Task: estimate the PET-MAD-S 1.6+D3(BJ) (machine-learned potential) result for Cu2ZnSnSe2S2 (Pmn2_1).
Answer: shear modulus (Hill average) 26.14 GPa, Young's modulus (Hill average) 69.68 GPa, highest zone-centre vibration of the computed cell 323.7 cm⁻¹, energy of mixing from Cu2ZnSnS4 and Cu2ZnSnSe4 in the Pmn21 structure 6.734 meV/atom, Poisson's ratio (Hill average) 0.333 and longitudinal speed of sound in a polycrystal 4.458 km/s

Task: estimate the optPBE-vdW result for RuNO2F6 (Cmmm).
Answer: magnetic moment 0.30 μB/atom

Q: What does SOGGA11 give for ordered Mg2Sn0.5Si0.5O4 (F-43m)?
A: The mean electronic relative permittivity is 3.359, the long-wavelength refractive index (mean over directions) is 1.833 and the birefringence (extraordinary less ordinary index) is 0.000.

Task: estimate the hybrid DFT (HSE06) result for Mg2ScAu (F-43m).
Answer: formation energy -0.44 eV/atom

Task: estimate the DFT (PBEsol) result for InMgF3 (Pm-3m) (remark: doubtful: two programs disagree under PBEsol).
Answer: static dielectric constant 52.7

Q: What does LDA+U give for Mg2CdZnO4 (R-3m)?
A: The electron effective mass is 0.26 m_e.

Q: What does DFT (r2SCAN) give for BeCdHgSe3 (Cm)?
A: The electron effective mass is 0.11 m_e.

Task: estimate the DFT (PBEsol) result for BaSb2As2O11 (R-3m) (remark: without LO-TO splitting).
Answer: highest zone-center phonon 1019 cm-1